hydrogenated amorphous SiCN with 39 atomic percent hydrogen (simulated as Si36N22C28H54), reaction Si-CH3 + H2O → Si-OH + CH4 of one molecule with one Si-CH3 bond, one typical bond, r = 1.86 Å, θ(Si–C–X) = 110°/110°/113°, nearest neighbors of attacked Si: 2 N and 2 C, of leaving C: 3 H and 1 Si; rev-vdW-DF2 on r2SCAN+rVV10 geometries (remark: not checked against measurements; the glass is a bond-switching model); energy of the molecule beside the bond before it reacts (relative to the free gas and the empty glass) -0.47 eV
porous OSG low-k dielectric (SiCOH) with Si:CH3 = 3:2 (represented by Si27C18O45H54), reaction Si-O + H2O → Si-OH + H-O of one molecule with one Si-O bond, one site chosen for a low-lying TS, d(Si–O) = 1.61 Å, ∠Si–O–Si = 148°, 4 O on the attacked Si, 2 Si on the leaving O; rev-vdW-DF2 on r2SCAN+rVV10 geometries (remark: not checked against measurements; the glass is a bond-switching model); energy of the molecule beside the bond before it reacts (relative to the free gas and the empty glass) -0.29 eV
hydrogenated amorphous silicon carbide (a-SiC:H, 42 at.% H, Si40C44H60 cell), reaction Si-CH3 + NH3 → Si-NH2 + CH4 of one molecule with one Si-CH3 bond, at a representative 1.89 Å Si–C bond, with the attacked Si coordinated by 4 C, and the leaving C by 3 H and 1 Si at 104°, 109° and 122° to that bond; r2SCAN on r2SCAN+rVV10 geometries (remark: not checked against measurements; the glass is a bond-switching model); energy of the molecule beside the bond before it reacts (relative to the free gas and the empty glass) -0.13 eV
amorphous phase of Si2N2O, reaction Si-N + H2O → Si-OH + H-N of one molecule with one Si-N bond, one bond chosen for a low-lying TS, d(Si–N) = 1.88 Å, ∠Si–N–Si = 89° and 156° from this bond, 4 N on the attacked Si, 3 Si on the leaving N; r2SCAN on r2SCAN+rVV10 geometries (remark: not checked against measurements; a learned potential made the glass); energy of the molecule beside the bond before it reacts (relative to the free gas and the empty glass) 0.15 eV
amorphous SiOCN (hydrogen content 11 at.%, cell composition Si40O40N18C10H14), reaction Si-O + H2 → Si-H + H-O of one molecule with one Si-O bond, representative scissile bond of 1.63 Å, attacked Si center bearing 3 O and 1 C, departing O 2-fold coordinated by Si with a bond angle of 160°; r2SCAN+rVV10 (remark: not checked against measurements; the glass is a bond-switching model); energy of the molecule beside the bond before it reacts (relative to the free gas and the empty glass) 0.21 eV
amorphous SiBCN (hydrogen content 8 at.%, cell composition Si28B24N54C8H10), reaction B-C + H2O → B-OH + H-C of one molecule with one B-C bond, scission of one typical 1.6 Å bond, first shell of attacked B: 2 N + 1 C, of departing C: 4 B, B–C–B angles involving this bond 108°, 118° and 119°; PBE0-D3(BJ) on r2SCAN+rVV10 geometries (remark: not checked against measurements; the glass is a bond-switching model; this glass's gap and easiest reactions may be those of defects); energy of the molecule beside the bond before it reacts (relative to the free gas and the empty glass) -0.50 eV
amorphous hydrogenated silicon-rich nitride (SiN:H) with 13 atomic percent hydrogen (simulation cell Si52N56H16), reaction Si-Si + HF → Si-F + H-Si of one molecule with one Si-Si bond, one site selected for a low-lying transition state, d(Si–Si) = 2.6 Å, attacked Si with 2 N and 2 Si neighbors, leaving Si with 1 N and 3 Si, ∠ at the latter = 109°, 112° and 126° from this bond; PBE0-D3(BJ) on r2SCAN+rVV10 geometries (remark: not checked against measurements; the glass is a bond-switching model); energy of the molecule beside the bond before it reacts (relative to the free gas and the empty glass) -0.65 eV
B/P co-doped amorphous silica (3 B and 2 P per 14 Si, Si28B6P4O75 supercell), reaction P=O + NH3 → P(NH2)-OH of one molecule with one P=O bond, at one 1.45 Å bond picked for a low transition state, with the attacked P bonded to O at 1.45, O at 1.56, O at 1.57 and O at 1.58 Å, and the double bond's O to P at 1.45 Å, the 2nd of 2 such; PBE0-D3(BJ) on r2SCAN+rVV10 geometries (remark: not checked against measurements; the glass is a bond-switching model); energy of the molecule beside the bond before it reacts (relative to the free gas and the empty glass) -0.41 eV
amorphous SiN:H network in which H makes up 20% of the atoms (Si44N62H26 cell), reaction Si-H + CH3OH → Si-OCH3 + H2 of one molecule with one Si-H bond, one typical site, r(Si–H) = 1.48 Å, CN of attacked Si = 1 H + 3 N, CN of leaving H = 1 Si; PBE0-D3(BJ) on r2SCAN+rVV10 geometries (remark: not checked against measurements; the glass is a bond-switching model); energy of the molecule beside the bond before it reacts (relative to the free gas and the empty glass) -0.07 eV